Simulation summary

Au$_3$BaIn (I4mm, #107) | vdW-DF3-opt2 | DOS within ~0.2 eV of E$_F$ 0.398 states/eV per atom